{"compound": "Fe2Co", "space_group": "P-3m1", "system": "+1.2% biaxial strain in the (0001) plane", "method": "HSE06", "calculated band gap [eV]": 0.0}
{"compound": "W2Co3PtNi2", "space_group": "Pmm2", "method": "PET-OMat-S (machine-learned potential)", "V/N [Å^3/atom]": 12}
{"compound": "La4IrSeS2", "space_group": "P2/m", "system": "uniaxial strain ε = -2.4% along [001]", "method": "PBEsol", "density of states within about 0.2 eV of the Fermi energy [states/eV per atom]": 0.718, "strain energy [meV/atom]": 3.685, "axial stress under uniaxial loading (tensile positive) [GPa]": -1.877}
{"compound": "Pt3Si4", "space_group": "C2/m", "method": "HSE06", "remark": "doubtful: it includes the strain energy of another functional's geometry", "formation energy from the elements [eV per atom]": -0.6}